{"formula": "Cd2Pb2S2SeTe", "sg": "Amm2", "xc": "WC", "calculated smallest direct gap [eV]": 0.930}
{"formula": "V2Pd3Zn", "sg": "P4/mmm", "xc": "DFT (PBEsol)", "density of states within about 0.2 eV of the Fermi level [states/eV per atom]": 0.723}
{"formula": "NiIrCu6", "sg": "#123", "case": "(001) plane strained biaxially by +1%", "xc": "DFT-LDA", "density of states within about 0.2 eV of the Fermi level [states/eV per atom]": 0.694}
{"formula": "PbHg3STe3", "sg": "#25", "xc": "WC", "calculated smallest direct gap [eV]": 0.771}